Computed values

* TiCuAg3Al [Amm2]: LAK density of states within about 0.4 eV of the Fermi level 0.385 states/eV per atom
* BiNbO4 [P-1], Pt substituting for Nb (site 1 of 2), 1 in 4: r²SCAN+D3(BJ)-ATM substitution energy 9.19 eV
* Al2Y4La, (11-20) film, ca. 8 Å thick, in the ordered crystal's own setting, outermost Al sites occupied by Ga: HSE12 density of states within about 0.2 eV of the Fermi level 0.728 states/eV per atom
* triclinic Sb2CrS6 [P-1, triclinic], Se_S defect (next to 1 Cr and 2 Sb), substituted fraction x = 1/24: r²SCAN+rVV10 (remark: doubtful: it includes the strain energy of another functional's geometry) substitution energy 0.24 eV
* tetragonal InAg2Mg2 [P4/mbm, tetragonal], Ga_In defect, substituted fraction x = 1/6: r2SCAN meta-GGA (remark: doubtful) density of states within about 0.4 eV of the Fermi level 0.253 states/eV per atom
* trigonal Pt2SnSe6 [P-31m, trigonal], sheet, 1 ML: rev-vdW-DF2 energy of formation -0.30 eV per atom
* Sn3S2Se4, Sn_Se[0] defect (site 2 of 2) in a sheet, 27 atoms per supercell: HSE06 hybrid DFT calculated widest gap near the Fermi level 1.064 eV, calculated gap between filled and empty levels 1.064 eV
* tetragonal GaBaSbF [P4/nmm, tetragonal]: TM (remark: doubtful: it includes the strain energy of another functional's geometry) energy of formation -1.82 eV per atom
* triclinic W4NbTa [P-1, triclinic]: PET-OMAD-S (machine-learned potential) energy of formation -0.06 eV per atom
* monoclinic BiAuCaSe3(010) surface [P21/m, monoclinic], 8.1-Å-thick slab: HSEsol electron affinity 3.74 eV
* tetragonal PbNi5As [P4/mmm, tetragonal]: r2SCAN meta-GGA density of states within about 0.4 eV of the Fermi level 0.541 states/eV per atom
* MnCo4Ga5 [P4/mmm], (110) surface, 4.0 Å film: HSE06 hybrid DFT net moment 1.08 μB per atom
* ordered inverse spinel TiZn2O4, Cu_Zn defect (6-fold site), substituted fraction x = 1/8: GGA-PBEsol substitution energy 2.06 eV
* In2AlNP2 [P1]: HSE06 hybrid DFT calculated gap between filled and empty levels 0.021 eV
* Co5Ag2Cu [P3m1], Au substituting for Ag (next to 6 Ag and 6 Co), 25% Au: DFT-LDA density of states within about 0.4 eV of the Fermi level 0.992 states/eV per atom, spin polarisation near the Fermi level -54.19 %, net spin moment of the cell 15.49 μB, largest spin moment on one atom 1.595 μB
* scheelite-type VYO4: r2SCAN meta-GGA energy of formation -3.31 eV per atom
* A-site-ordered perovskite Mn4Cu3CaO12: LC-ωPBE (remark: doubtful) calculated widest gap near the Fermi level 5.896 eV, calculated gap between filled and empty levels 5.896 eV, largest spin moment on one atom 2.857 μB
* trigonal In3AgAuPtY3 [P3, trigonal], In_Y[0] defect, 27 atoms per supercell: r2SCAN meta-GGA mean outward shift of the defect site's first shell of neighbours -0.015 Å, largest shift of a host atom 0.096 Å
* orthorhombic Sn6PtFeSr2 [Amm2, orthorhombic]: PBEsol+DMFT largest lasting moment of a d shell in the paramagnet 0.492 μB, largest instantaneous moment of a d shell 1.798 μB, mass enhancement of the quasiparticles 1.280
* Zn5Ni2La, (010) film, ca. 7 Å thick, in the ordered crystal's own setting, outermost Zn sites occupied by Hg: GGA-PBEsol work function 4.05 eV
* orthorhombic BaHOBr(010) surface [Pnma, orthorhombic], 4.3-Å-thick slab: r2SCAN meta-GGA electron affinity 1.79 eV
* monoclinic SnCdCu2Se3Te [Cm, monoclinic]: HSE06 hybrid DFT calculated gap between filled and empty levels 0.576 eV
* ZnNi4O5, (001) film, approx. thickness: 7 Å, orientation: {110} (parent cubic basis), substitution: Mn for outermost Ni: GGA-PBEsol mean distance to the nearest neighbour 2.050 Å, height between the outermost atoms 5.947 Å, distance from a replaced site to the nearest atom of the rest of the film 2.066 Å
* BaIrRh2In4 [R-3m], (10-10) surface, 3.9 Å film: HSE06 hybrid DFT (remark: doubtful: it includes the strain energy of another functional's geometry) surface energy 0.99 J/m²
* Pt2Pd3 [I4/mmm]: rev-vdW-DF2 density of states within about 0.4 eV of the Fermi level 1.665 states/eV per atom
* trigonal Zn2SeTe [P3m1, trigonal], Ga_Zn defect (next to 1 Se and 3 Te), substituted fraction x = 1/18: r2SCAN meta-GGA (remark: doubtful) substitution energy 1.34 eV
* trigonal CaCsSbCl6(11-20) surface [P312, trigonal], 3.5-Å-thick slab: PBEsol+D3(BJ) electron affinity 3.94 eV
* monoclinic NbTiHf2Si8 [Pm, monoclinic], Sc_Hf defect (site 1 of 2), substituted fraction x = 1/4: HSE06 hybrid DFT substitution energy -0.19 eV
* orthorhombic Cu11NiPt4 [Fmmm, orthorhombic], Pt_Cu[0] defect (site 5 of 5), pure-element reservoirs, 32-atom supercell: SevenNet-0 (machine-learned potential) defect formation energy -0.25 eV
* tetragonal PdTi2Si2(100) surface [P4/mbm, tetragonal], 6.2-Å-thick slab: GGA-PBEsol density of states within about 0.2 eV of the Fermi level 0.801 states/eV per atom
* KGeH3 [P21/m]: HSE03 calculated widest gap near the Fermi level 2.996 eV, calculated gap between filled and empty levels 2.996 eV
* monoclinic PdNi5Co2 [Pm, monoclinic]: RPA@PBEsol (remark: doubtful: it includes the strain energy of another functional's geometry) energy of mixing from CoNi3 and CoPd3 in the R-3m structure 27.83 meV/atom